rev-vdW-DF2 predicts that the reaction Rh(chd)* + O* → Rh* + cyclo[CH(O)CHCH2CH2CHCH]* on Rh(100) (chd: 1,3-cyclohexadiene) (remark: the saddle is only one stage's, and another may be higher; a lower path, on which other bonds change too, may exist; the barrier may be too low, as DFT didn't follow the whole path; the barrier may be far too high, as the path may not begin at the reactant's lowest pose; DFT didn't follow the whole path) has a rhodium-carbon distance in the activated complex (bond being broken) of 3.37 angstrom, a C-O separation at the saddle point for the nascent bond of 1.46 angstrom, a ν‡ (magnitude of the imaginary frequency, fixed slab) of 32 cm-1, a net Bader charge of the adsorbate at the transition state of -0.52 e and a ZPE difference between transition state and initial state of 0.09 eV.